At the RPBE level, SnPbSi3CGe4 (Cm) (remark: doubtful: it includes the strain energy of another functional's geometry) shows an energy of mixing from Sn2Si3CGe4 and Pb2Si3CGe4 in the Cm structure of 26.89 meV/atom.